Simulation summary

- the reaction O2* → 2 O* on Ru(0001) precovered with 9.8 CO per nm², 1.02 nm² cell: RPBE//rev-vdW-DF2 activation barrier relative to the adsorbed reactant 0.13 eV, transition-state energy relative to the separately adsorbed products 3.28 eV
- the reaction BH2OC(CF3)(CHC(CF3)(O))* → BHOC(CF3)(CHC(CF3)(O))* + H* on Rh(100): RPBE//rev-vdW-DF2 (remark: a lower, chelated state may have been missed) activation barrier relative to the adsorbed reactant 0.01 eV
- Mo(C6H6)2* → Mo(C6H6)* + C6H6* on Mo(111): r2SCAN+rVV10//rev-vdW-DF2 (remark: the same calculation in rev-vdW-DF2 missed its lab check; the path may rise further; only an estimate, as no saddle converged) activation barrier relative to the adsorbed reactant 1.56 eV, transition-state energy referenced to the vapor-phase reactant -0.17 eV
- CH3CH(CH3)NCHCH3* → CH3CH(CH3)NCCH3* + H* step on the (101) face of Al/Cu-terminated θ-CuAl2: RPBE//rev-vdW-DF2 activation barrier relative to the adsorbed reactant 0.80 eV, transition-state energy referenced to the vapor-phase reactant 0.79 eV
- the reaction CH3CCH* → CH3CC* + H* on Al/Ni-terminated NiAl(110) precovered with 5.3 Al(CH3) per nm², 0.94 nm² cell: RPBE//rev-vdW-DF2 (remark: the layer rearranges into a higher form than its reference, and a lower one may exist) activation barrier relative to the adsorbed reactant 1.67 eV, transition-state energy relative to the separately adsorbed products 1.34 eV, ΔETS relative to the clean surface (gas-phase reference for both) 0.92 eV
- dissociation of adsorbed CC(O)CCHO into adsorbed CC(O)CCO and H on Ir(100): r2SCAN+rVV10//rev-vdW-DF2 (remark: the same calculation in rev-vdW-DF2 missed its lab check) activation barrier relative to the adsorbed reactant 1.15 eV
- Si2Cl6* dissociating into SiCl2SiCl3* and Cl* on Ni/Si-terminated NiSi (111) precovered with 1.9 1-dimethylamino-2-propoxide per square nanometre, 1.54 nm² cell, dmap: 1-dimethylamino-2-propoxide: RPBE//rev-vdW-DF2 (remark: the layer has a lower arrangement that the search missed; the saddle is mainly another motion than the bond's breaking; the reactant is unbound in this method, so this means little) activation barrier relative to the adsorbed reactant 1.36 eV
- reaction Ru(acac)2(CO)2* → Ru(acac)2(CO)* + CO* on Al-terminated RuAl(100) precovered with 2.5 CH3 per nm², 1.61 nm² cell, acac: acetylacetonate: r2SCAN+rVV10//rev-vdW-DF2 (remark: the same calculation in rev-vdW-DF2 missed its lab check on clean surfaces' barriers) activation barrier relative to the adsorbed reactant 0.95 eV
- the reaction Si(CH3)(CHCH2)* → SiCH3* + CH2CH* on Al/Cu-terminated η2-CuAl(001) (axes b < c < a): r2SCAN+rVV10//rev-vdW-DF2 (remark: the same calculation in rev-vdW-DF2 missed its lab check) activation barrier relative to the adsorbed reactant 1.14 eV